Calculated properties

PBE+D3(BJ) predicts that ordered In₀.₂₅Al₀.₇₅N in P3m1, #156 (under 5 GPa) has a mean atomic volume of 11.4 Å³ per atom.
rVV10 predicts that GaAsP2S6 in R3 has a mean atomic volume of 23.2 Å³ per atom.